DFT results

When an ordered monolayer of the thiol C8H18S (R-SH → RS* + ½ H2, R = octyl) on (10-10) face of bare ruthenium (surface density 4.36 molecules per nm², 1 in each cell) is calculated with rev-vdW-DF2 (remark: not checked against measurements), the monolayer formation energy per molecule from the uncoated substrate and the vapor (negative values favorable) is -3.00 eV, the reaction energy per unit area relative to the uncoated surface and gas-phase molecules (negative = favorable) is -13.1 eV/nm² and the bare-substrate work function is 5.10 eV. We ran rev-vdW-DF2 on an ordered monolayer of the phosphonic acid C6H7O3P (R-PO(OH)2 → RPO3H* + ½ H2, R = phenyl) on bare Cu(110) (3.72 molecules per nm², 1 per cell) (remark: not checked against measurements; a thicker slab binds a little more weakly) and found that its monolayer formation energy per molecule from the uncoated substrate and the vapor (negative values favorable) is -2.28 eV and its reaction energy per unit area relative to the uncoated surface and gas-phase molecules (negative = favorable) is -8.5 eV/nm².